First-principles data

Compound; Functional; Work of separation [J/m²]; Shortest distance across [Å]; Interface dipole [eV]
cubic AlAs(110) deposited on cubic Si(100), lattice match 4; r²SCAN+rVV10; 1.63; 2.39; -0.317
Fm-3m PbS(100) on Fm-3m PbSe(100); r²SCAN+rVV10; 0.717; 2.99; 0.0441